Simulation summary

Al1 La1 Sm1 (space group Pnma) | DFT-PBEsol | Hubbard-I promotion energy of an f electron into empty conduction states: 5.4 eV
Cl6 Eu1 Li1 Rb2 (space group Fm-3m) | DFT-PBEsol | Hubbard-I promotion energy of an f electron into empty conduction states: 8.6 eV
S4 Yb2 Zr1 (space group Cmmm) | DFT-PBEsol | Hubbard-I promotion energy of an f electron into empty conduction states: 0.4 eV
Am2 Mo3 Si4 (space group P21/c) | DFT-PBEsol | Hubbard-I promotion energy of an f electron into empty conduction states: 2.5 eV
Eu1 La3 O4 Se2 (space group P3m1) | DFT-PBEsol | Hubbard-I promotion energy of an f electron into empty conduction states: 8.0 eV
neptunium diboride (space group P6/mmm) | DFT-PBEsol | Hubbard-I promotion energy of an f electron into empty conduction states: 4.7 eV
Al2 La3 Sm1 (space group Pmc21) | DFT-PBEsol | Hubbard-I promotion energy of an f electron into empty conduction states: 5.2 eV
europium(II) phosphate (space group R-3m) | DFT-PBEsol | Hubbard-I promotion energy of an f electron into empty conduction states: 2.9 eV